Simulation summary

[r2SCAN] SrAs (P-62m): density = 4.36 g/cm³, energy above competing phases = -31 meV/atom, cohesive energy = 3.62 eV/atom
[r2SCAN] Ga2MgGeN4 (I-42m, No. 121): magnetic moment = 0.00 μB/atom
[r2SCAN+rVV10] Cu3TaTe4 (P-43m), (110) surface: surface energy = 0.71 J/m2
[r2SCAN+rVV10] RbLi2I3 (Pmn21): bulk modulus = 13 GPa
[r2SCAN] BePtGe (F-43m, No. 216), (111) surface plane: surface energy = 0.85 J/m2
[r2SCAN+rVV10] B6O7N5H11 (P-1, No. 2), (001) surface plane (remark: perhaps lowered by a distortion): surface energy = 0.16 J/m2
[r2SCAN] Ga8Te7Se5 (P1): electronic permittivity by r2SCAN = 8.35
[phonons alone in r2SCAN, at 300 K] fluorite-type nickel disilicide: mean free path of electrons at 300 K in r2SCAN = 14.0 nm
[r2SCAN] BeAg2SiO4 (P1, No. 1): shear modulus = 45 GPa, Young's modulus = 121 GPa
[r2SCAN] Sc2LuNdO6 (Pmc21, No. 26): Debye mean of the sound speeds = 3.96 km/s, highest sound speed in any direction = 6.99 km/s, lowest sound speed in any direction = 3.31 km/s, acoustic impedance of a polycrystal = 44.2 MRayl, least lattice thermal conductivity at 300 K by Cahill's model = 1.18 W/(m K)
[Boltzmann equation in r2SCAN, with Zn's mass set to 9] ZnBeO2 (I-42d), temperature: 300, mass of: Zn, mass: 9.0: mean lattice thermal conductivity at 300 K by the Boltzmann equation in r2SCAN, with one element's mass changed = 77.25 W/(m K), lattice thermal conductivity in its best direction at 300 K by the Boltzmann equation in r2SCAN, with one element's mass changed = 80.31 W/(m K), lattice thermal conductivity in its worst direction at 300 K by the Boltzmann equation in r2SCAN, with one element's mass changed = 71.12 W/(m K), ratio of the best direction's lattice thermal conductivity to the worst's at 300 K by the Boltzmann equation in r2SCAN, with one element's mass changed = 1.13, mean lattice thermal conductivity with one isotope of each element at 300 K by the Boltzmann equation in r2SCAN, with one element's mass changed = 78.59 W/(m K), mean width of the phonons, as a share of their frequency, at 300 K by the Boltzmann equation in r2SCAN, with one element's mass changed = 0.39 %
[r2SCAN] NH4Ga4F12 (I-43m, No. 217): contrast of the reflectance between polarisations at 633 nm = 0 points, mean ε2 of the transitions between bands from 800 to 2500 nm = 0.0, mean absorption of a small sphere in water from 700 to 1350 nm = 51.2 μm² per μm³, mean absorption of a small sphere in water from 400 to 700 nm = 1.3 μm² per μm³
[r2SCAN+U with the gap of HSE06, with independent particles] CdCu2O4 (P42/mmc, No. 131): film's extinction coefficient k at 365 nm = 1.02, film's refractive index n at 365 nm = 3.13
[r2SCAN] L12 PtFe3, (111) surface plane: surface energy = 2.09 J/m2
[r2SCAN] RuTe2 (ruthenium ditelluride) (P-31m, No. 162): shear modulus = 74 GPa, Young's modulus = 181 GPa
[r2SCAN] ScZrPd6 (I4mm): volume = 15.9 Å³/atom
[r2SCAN] BiHf (P4/nmm, No. 129): phonon-limited resistivity at 300 K along the best direction = 22.67 μΩ cm, ratio of the highest to the lowest resistivity by direction = 3.28, phonon-limited resistivity at 77 K by Ziman's formula in r2SCAN = 6.38 μΩ cm, rise of the phonon-limited resistivity with temperature at 300 K in r2SCAN = 0.342 % per K, Drude lifetime of the electrons at 300 K in r2SCAN = 9.1 fs, plasma energy in r2SCAN = 4.27 eV
[HSE06, with r2SCAN's spin-orbit correction] AlGaZnGeAs4 (I-4, No. 82), wavelength: 630, thickness: 500, diameter: 5, bias: 0, gap: HSE06, bands: semilocal: computed band gap in the photodiode = 1.13 eV
[r2SCAN+rVV10] Cd3HgSe8 (R-3, No. 148), temperature: 300: lattice thermal conductivity along c at 300 K by the Boltzmann equation in r2SCAN = 0.88 W/(m K)
[strained cells' stresses (r2SCAN+rVV10)] BaSe3 (barium triselenide) (P-421m, No. 113), temperature: 600, bands: hse06, carriers: electrons, doping: 19: longitudinal modulus, as AMSET was given it = 68 GPa
[HSEsol] CdMgTe2 (P-4m2, No. 115): computed band gap = 2.29 eV
[r2SCAN+U] AlMnBiO5 (Pbam, No. 55): computed least direct gap = 1.32 eV
[r2SCAN] V4S7 (P21/m, No. 11): density = 2.62 g/cm³, energy above competing phases = 34 meV/atom, cohesive energy = 4.68 eV/atom, states at Fermi level = 0.18 per eV per atom
[r2SCAN] In5AuS8 (F-43m, No. 216): shear modulus = 22 GPa, Young's modulus = 61 GPa